Computed values

HSE06 ΔSCF on r²SCAN geometries run on CuAu-type In0.5Ga0.5As, complex of Si on the In site and a Ga vacancy, In and Ga in alternate (001) planes (the real alloy is mostly random), charge -2, atom: As with 1 Ga at 2.43 Å and 2 In at 2.59 to 2.60 Å, 2.2 Å from the defect (remark: such values missed their lab check; one k-point can split like atoms by about 0.3 eV) finished: As 3d core-level shift (CLS) referenced to the ideal bulk crystal = -1.06 eV
rev-vdW-DF2 run on O2 adsorbed on Ru(0001) precovered with 1.9 Me-amd per nm², 1.59 nm² cell, Me-amd: N,N'-dimethylacetamidinate (remark: this method missed its lab check on clean surfaces; an adsorbed state may be short-lived; only a state on top of the layer, and a chemisorbed one may have been missed) finished: adsorption energy E_ads (negative = bound) = -0.40 eV
PBEsol (partly with r²SCAN force constants) + T-matrix and Boltzmann transport run on corundum-type gallium oxide, Si interstitial, direction-averaged, defect charge +4, carrier-phonon scattering not included (remark: the same calculation in r2SCAN missed its lab check on dopants that give free carriers; the defect's scattering is probably a little low) finished: n_defect for a 10% reduction in κL at 300 K = 2.3e+19 cm⁻³, n_defect for a 50% reduction in κL at 300 K = 3.8e+20 cm⁻³
r²SCAN + one-dimensional multiphonon theory with HSE06 coupling run on alpha-quartz SiO2 (P3221), S on O's site next to Sn on Si's site, net spin 1 μB at charge +1 and 0 μB at charge 0 (remark: from an extrapolated curve; depends on where the coupling is taken; such values missed their lab check badly, and real capture can be far faster) finished: hole capture cross section by direct multiphonon emission at 300 K for the defect in charge state 0 = 2.7e-15 cm²